Simulation summary

r2SCAN+rVV10 predicts that fluorite-type PtIn2(110) grown on tetragonal InGaSb2(100) [zincblende (110)] (remark: this method failed a lab check: work of separation) has a work of separation of 1.30 J/m².

r2SCAN+rVV10 gives Fm-3m LiH(100) on P4mm PbTiO3(100) a work of separation of 1.47 J/m², a shortest distance across of 1.96 Å and an interface dipole of -0.230 eV.